crystal, system, functional, remark, site-averaged initial-state O 1s CLBE shift relative to the same sites without the defect [eV]
"amorphous multicomponent oxide with In, Ga and Zn cations in a mole ratio of 10:1:1", "12 O atoms (those within 4 Å of the defect) at interstitial H (charge -1; as H on metal; nearest metals In at 1.8 Å, Ga at 2.3 Å, In at 2.9 Å, In at 2.9 Å and In at 3.7 Å)", r2SCAN, "not checked against measurements; a learned potential made the glass; usually not the lowest form at this charge; without the cell's charged background, about 0.2 eV higher per unit of positive charge", -0.18
amorphous oxide of In and Zn in the atomic ratio 1:5, "15 O atoms (those within 4 Å of the defect) at an O vacancy with one H 2.6 Å away (charge +1; as H on metal; the missing O was bonded to 1 In and 3 Zn; the metals nearest to the vacant site are Zn at 2.4 Å, Zn at 2.6 Å, Zn at 2.7 Å, In at 2.9 Å and Zn at 3.1 Å)", r2SCAN, "not checked against measurements; a learned potential made the glass; includes a lasting rearrangement of the glass; without the cell's charged background, about 0.2 eV higher per unit of positive charge", 0.24